Simulation summary

Within LC-ωPBE-D3(BJ)/SMD//B3LYP-D4 with no outer waters, the aqueous conversion of [Zr(C6H5O7)(H2O)5]⁺ (square antiprismatic, singlet, ligand bound by 1 alcohol O and 2 carboxyl O, protonated at carboxyl O) to [Zr(C6H6O7)(OH)(H2O)4]⁺ (pentagonal bipyramidal, singlet, ligand bound by 1 alcohol O and 1 carboxyl O, protonated at carboxyl O ×2) (balanced by liquid water; ligand, in any protonation state: citrate) (remark: not checked against measurements) is found to have a standard Gibbs energy change at 25 °C of 11.1 kJ/mol. the surface reaction AlCl₃* → AlCl₂* + Cl* over η2-CuAl(001) (Al/Cu termination, b < c < a setting) was studied in rev-vdW-DF2 (remark: this method missed its lab check), where its activation barrier from the adsorbed reactant equals 0.56 eV and its energy of the transition state relative to the gas-phase reactant equals -1.65 eV.